Calculated properties

## Th6Pd16In7(111) [Fm-3m]
r²SCAN results
surface formation energy: 1.2 J m⁻²

## K3Co5O10(010) [C2221]
r2SCAN+U+rVV10 results
surface formation energy: 1.4 J m⁻²

## MgTiN2(110) [Pmc21]
r²SCAN results
surface formation energy: 1.5 J m⁻²

## Ti2Os4AlSb(001) [P4/mmm]
r²SCAN results
surface formation energy: 2.7 J m⁻²

## Ti5CuAl4(211) [P4/m]
r²SCAN results
surface formation energy: 1.8 J m⁻²

## CsCl-type LaZn(210) [Pm-3m]
r²SCAN results
remark: perhaps lowered by a distortion
surface formation energy: 1.0 J m⁻²

## TaGaAl2 [I4/mmm], (001) surface
r²SCAN results
surface formation energy: 2.0 J m⁻²

## Sr2FeO4 [I4/mmm], (001) surface
r²SCAN results
surface formation energy: 0.7 J m⁻²

## Al(NH3)PO4(10-11) [P3]
r2SCAN+rVV10 results
remark: may be polar
surface formation energy: 1.1 J m⁻²

## Ta6NbPdSe(001) [P4/nmm]
r2SCAN+rVV10 results
surface formation energy: 0.3 J m⁻²

## Ag4CuCd7In4Se15I(010) [P1]
r²SCAN results
surface formation energy: 0.3 J m⁻²

## SrZnSi(0001) [P63/mmc]
r²SCAN results
surface formation energy: 1.0 J m⁻²

## ArHgXe34(30-32) [P-6m2]
r2SCAN+rVV10 results
surface formation energy: 0.1 J m⁻²

## Ti3W10C13(01-15) [R-3m]
r²SCAN results
surface formation energy: 3.5 J m⁻²

## IrSn3(311) [Cmce]
r²SCAN results
surface formation energy: 0.9 J m⁻²

## Cu2CdGe3S8(100) [P1]
r²SCAN results
surface formation energy: 0.4 J m⁻²

## Mo3NiGe3Si(01-12) [R3], no spin
r²SCAN results
surface formation energy: 1.7 J m⁻²

## Li2NH [Pnma], (301) surface
r²SCAN results
surface formation energy: 0.5 J m⁻²

## PbIn15Se8S16(110) [Pm]
r²SCAN results
remark: may be polar
surface formation energy: 0.4 J m⁻²

## TlMo3Se3(21-30) [P63/m]
r²SCAN results
surface formation energy: 0.2 J m⁻²

## PdIn2I8(110) [C2/m]
r2SCAN+rVV10 results
surface formation energy: 0.1 J m⁻²

## Sr2MgTeO6(001) [I4/m]
r²SCAN results
remark: may be polar
surface formation energy: 1.4 J m⁻²

## NbW2B(107) [Pmmn]
r²SCAN results
surface formation energy: 3.5 J m⁻²

## Ni7Si(111) [Fm-3m]
GGA-PBEsol results
surface formation energy: 2.2 J m⁻²